DFT results

Formula	System	Functional	Remark	Surface stress component parallel to the 5.21 Å lattice vector (positive = tensile) [N/m]	in-plane surface stress normal to the 5.21 Å lattice vector (positive = tensile) [N/m]	Surface shear stress magnitude along the 5.21 Å cell vector [N/m]
unsupported (001) nanosheet comprising 6 cationic layers of antipolar Pbca-HfO$_{2}$	indexed in a 10.0 × 5.2 × 5.0 Å basis, double-sided HF adsorption, 2 per side per 52 Å² cell	r2SCAN+rVV10	not checked against measurements	-0.10	0.75	0.01
unsupported ($\bar{1}$01) nanosheet comprising 8 cationic layers of m-Hf$_{0.5}$Zr$_{0.5}$O$_{2}$ (P21/c)	hafnium planes alternating with zirconium planes, each surface having 1 oxygen atom(s) per 35 Å² cell replaced with 2 chlorine atoms apiece	r2SCAN+rVV10	not checked against measurements	1.15	0.80	0.01